Computed values

[DFT (r2SCAN)] OSeSi [P31]: bulk elastic modulus = 48 GPa
[DFT (PBEsol)] Mn2MoN [R3m], +2% biaxial strain in the (11-20) plane: cell volume per atom = 10.6 A^3/atom
[DFT (PBEsol)] MnFe [Pmma]: E_form = -0.08 eV atom⁻¹
[MACE-MPA-0 (machine-learned potential)] ordered InAs0.5P0.5 [P4/mmm], +0.75% shear strain between [001] and [110]: elastic strain energy = 0.096 meV per atom, shearing stress = 0.183 GPa